Simulation summary

PBE+D3 gives the (100) face of tetragonal perovskite BaPbO$_3$ (12.0 Å thin film) (remark: doubtful: it includes the strain energy of another functional's geometry) a surface energy of 1.00 J/m².
DFT-PBEsol gives orthorhombic K$_2$PO$_3$F [#62] an energy of formation of -2.48 eV per atom.